1. tetragonal Au₃RhZr₂ [P4mm, no. 99]: r²SCAN electrons per atom (filled shells, Zr 4d) 3.0, band centre from the Fermi level (filled shells, Zr 4d) -2.92 eV, electrons per atom (filled shells, Rh 4d) 8.4, band centre from the Fermi level (filled shells, Rh 4d) -2.22 eV, electrons per atom (filled shells, Au 5d) 9.5, band centre from the Fermi level (filled shells, Au 5d) -5.30 eV
2. rhombohedral Fe₃CrMo₂ [R3̄m, no. 166]: r²SCAN electrons per atom (filled shells, Mo 4d) 5.3, band centre from the Fermi level (filled shells, Mo 4d) -2.46 eV, electrons per atom (filled shells, Cr 3d) 5.2, band centre from the Fermi level (filled shells, Cr 3d) -2.34 eV, electrons per atom (filled shells, Fe 3d) 6.7, band centre from the Fermi level (filled shells, Fe 3d) -2.88 eV